Al4CoRh2Ru (110) in P4mm, 10.4-Å-thick slab by PET-OMat-S (machine-learned potential) → surface energy 1.97 J/m²